formula; case; theory; remark; 0 K thermochemical threshold energy [eV]
gas-phase dissociative ionization e⁻ + AsMe2(OtBu) → AsMe2 + OtBu⁺ (rearranged) + 2 e⁻; -; B2GP-PLYP-D3(BJ)//ωB97X-D3(BJ); not checked against measurements; 8.99
gas-phase dissociative ionization e⁻ + Sc(iPr)Cl2 → Sc(iPr)Cl⁺ + Cl + 2 e⁻; -; PBE0-D3(BJ)//ωB97X-D3(BJ); not checked against measurements; 11.09
gas-phase dissociative electron attachment e⁻ + La(NH2)(OEt)2 → La(OEt)2⁻ + NH2; -; r²SCAN-D4//ωB97X-D3(BJ); not checked against measurements; 3.17
gas-phase dissociative electron attachment e⁻ + MgCpCl → MgCp⁻ + Cl; -; ωB97M-V//ωB97X-D3(BJ); not checked against measurements; 3.94
gas-phase reaction e + Mn(SiH3)(CO)4 → CO⁺ + Mn(SiH3)(CO)3 + 2e; -; PBE0-D3(BJ)//ωB97X-D3(BJ); "not checked against measurements; the double hybrid and the other functionals disagree; a ground state's spin is unsure"; 15.51
neutral loss of NiPr2 on electron ionization of gaseous BCl2(NiPr2) (products: BCl2⁺ + NiPr2 + 2 e⁻); -; ωB97M-V//ωB97X-D3(BJ); not checked against measurements; 12.50
gas-phase dissociative electron attachment e⁻ + Pd(OH)(hfac) → Pd(hfac) + OH⁻; hfac: hexafluoroacetylacetonato; PBE0-D3(BJ)//ωB97X-D3(BJ); not checked against measurements; 0.71
gas-phase dissociative ionization e⁻ + AcOnBu → CH3CH2CH2CH2O⁺ (rearranged) + CH3CO + 2 e⁻; parent molecule: butyl acetate; CCSD(T)//ωB97X-D3(BJ); -; 10.34